Simulation summary

Na6CdCl8 (Fm-3m), Li on Cd's site, in the growth that favours it most; r2SCAN with HSE06 band edges; formation energy with Fermi level at valence band top (charge +1): 2.22 eV; formation energy with Fermi level at valence band top (charge 0): 2.46 eV; formation energy with Fermi level at valence band top (charge -1): 3.36 eV
monoclinic SrMgP3O2N5 (P2_1/c), vacant O site (VO), 4e (0.28, 0.55, 0.45), under optimal growth conditions for forming this defect; r2SCAN with HSE06 band edges (remark: further charges may be stable); formation energy with Fermi level in mid gap: 1.35 eV
2H-MoS2 (P6_3/mmc); r2SCAN+rVV10 with HSE06 band edges; p type limit above valence band: -1.69 eV; n type limit below conduction band: -1.05 eV
tetragonal Hf2Pd2InBi(101) surface (I-42d), outermost layer HfBi, subsurface Pd and HfIn, from the bulk band edges; DFT-r2SCAN; ionization energy: 4.09 eV